* Mn3Co2Te6 (R-3): DFT-r2SCAN density of states within about 0.4 eV of the Fermi energy 0.368 states/eV per atom, spin polarisation near the Fermi level 66.78 %, largest local spin magnetic moment μ_spin 4.273 μ_B
* RhTa8, (110)-oriented film, approx. thickness 14 Å, V instead of the outermost Ta: DFT-HSE06 magnetic moment 0.9 μB/atom
* L12 Rh3Sc(311) surface, t_film = 5.8 Å: DFT-HSE06 density of states within about 0.2 eV of the Fermi energy 0.610 states/eV per atom
* CoCuSn4 (P4/mmm), Mn substituting for Cu, 1 in 4: DFT-PBEsol (remark: doubtful) net spin magnetic moment per cell 2.603 μ_B
* Hf3Ge2 (P4/mbm), Re substituting for Ge, 1 in 12: DFT-HSE06 substitution energy E_sub 2.4 eV
* WFe5Si4, (110)-oriented film, about 8 Å thick, orientation given in the ordered crystal's axes, with cobalt in place of the outermost iron: DFT-HSE06 density of states within about 0.2 eV of the Fermi energy 0.292 states/eV per atom
* NbTaNaKS6 (P1, No. 1): DFT-PBEsol V/N 22 Å³ per atom
* TiTaWAl (P4mm), (110) surface, 9.2 Å film: DFT-r2SCAN electron work function 4.9 eV
* SnGeS2Se2 (P3m1), P substituting for Se (next to 3 Ge), 1 in 8: r2SCAN+rVV10 net spin magnetic moment per cell 1 μ_B, largest local spin magnetic moment μ_spin 0.394 μ_B
* Y2PdAu3Ga4 (C222), Pb substituting for Ga (site 2 of 3), 1 in 12: DFT-r2SCAN cell length a 6.004 Å, cell parameter along the b axis 6.009 Å, c-axis lattice parameter 10.92 Å, ⟨d⟩ from the doped site to its 4 NNs 2.829 Å, lattice volume change on a per-atom basis 2.464 %
* Sn3TaS6Se2 (Pm, No. 6), two-dimensional crystal, 1 layer thick: r2SCAN+D3(BJ) calculated electronic band gap 0.0 eV
* Pd9ZrSb2 (P4/mmm, No. 123): HISS density of states within about 0.4 eV of the Fermi energy 0.334 states/eV per atom
* Ca3MgMo4O16 (C2): DFT-r2SCAN (remark: doubtful) electron effective mass 5.18 m₀
* GeSiS3 (P2_1/c, No. 14): DFT-HSE06 calculated electronic band gap 2.9 eV
* Sb8Te3 (R-3m, No. 166), substitutional Nb on the Sb site (Nb_Sb) (site 2 of 4), 4.17% Nb substitution: DFT (LDA) density of states within about 0.4 eV of the Fermi energy 0.332 states/eV per atom
* Mg3La3Ir2Au (P-62m), (10-10) surface, 6.5 Å film: DFT-r2SCAN density of states within about 0.2 eV of the Fermi energy 0.630 states/eV per atom
* SnNiZr4 (P4/mcc, No. 124), neutral Ni-site vacancy (V_Ni), pure-element reservoirs, 24-atom supercell: DFT-HSE06 (remark: doubtful: it includes the strain energy of another functional's geometry) formation energy E_f 2.1 eV
* Ta2ReMn (Pmma): DFT-HSE06 density of states within about 0.4 eV of the Fermi energy 0.200 states/eV per atom, polycrystalline shear modulus in the Voigt-Reuss-Hill approximation 158.9 GPa, isotropic Young's modulus in the Voigt–Reuss–Hill (VRH) scheme 400.1 GPa, maximum zone-centre phonon frequency ω_max of the modelled cell 302.5 cm⁻¹, Poisson's ratio (Voigt–Reuss–Hill average) 0.259, speed of sound (longitudinal, polycrystalline) 5.451 km/s
* Al2Ag2SSe3(100) surface (C2, No. 5), t_film = 10.8 Å: DFT-PBEsol γ_surf 0.7 J m⁻²
* L12-ordered PtFe3, substitutional Au on the Pt site (Au_Pt), substitution level 1/8: AM05 density of states within about 0.4 eV of the Fermi energy 1.130 states/eV per atom, spin polarisation near the Fermi level -53.77 %, net spin magnetic moment per cell 67.31 μ_B, largest local spin magnetic moment μ_spin 2.687 μ_B
* Pt3SnSe8 (C2/m, No. 12), neutral F in an interstitial position (F_i), pure-element reservoirs, 24-atom supercell: DFT-HSE06 (remark: doubtful: it includes the strain energy of another functional's geometry) formation energy E_f -0.8 eV
* AcCN2F (P21/m), (010) surface, 6.2 Å film: mBEEF ionization potential 5.1 eV
* ZnSb2Te (R3m, No. 160), substitutional Se on the Te site (Se_Te), substitution level 1/7: DFT (LDA) (remark: doubtful: it includes the strain energy of another functional's geometry) substitution energy E_sub -0.4 eV
* ZnAgPO4 (I-4, No. 82), substitutional Si on the P site (Si_P), substitution level 1/5: DFT-PBEsol calculated maximum bandgap in the neighbourhood of the Fermi energy 1.760 eV, calculated electronic gap between occupied and empty levels 0.000 eV
* Ga4Pd3Ba (P4/mmm, No. 123), substitutional Zn on the Ga site (Zn_Ga), substitution level 1/16: DFT-HSE06 density of states within about 0.4 eV of the Fermi energy 0.367 states/eV per atom
* MgFeCo3O8 (R-3m): DFT-PBEsol cell length a 5.546 Å, c-axis lattice parameter 14.51 Å
* MnZrGe (I4/mmm, No. 139): r2SCAN+rVV10 magnetic moment 1.2 μB/atom
* MgRuNiGa (F-43m), (110) surface, 8.4 Å film: r2SCAN+rVV10 (remark: doubtful) density of states within about 0.2 eV of the Fermi energy 0.716 states/eV per atom
* Hf12CoPt3 (Fm-3): DFT-r2SCAN density of states within about 0.4 eV of the Fermi energy 1.059 states/eV per atom, mixing energy relative to Hf3Pt and Hf3Co in the Pm-3n structure 1.492 meV per atom
* Pd14CrTe (P4/mmm, No. 123), neutral Cr-on-Pd antisite defect (Cr_Pd) (site 4 of 5), pure-element reservoirs, 32-atom supercell: DFT-PBEsol formation energy E_f 0.5 eV
* Cu3FeZr4(110) surface (P4/mmm, No. 123), t_film = 11.3 Å: DFT-PBEsol mean nearest-neighbor separation 2.659 Å, geometric slab thickness excluding atomic radii 9.112 Å, min. internuclear distance 2.497 Å
* Cu2SiS3 (Imm2), (100) surface, 10.9 Å film: r2SCAN+D4 electron affinity χ 4.7 eV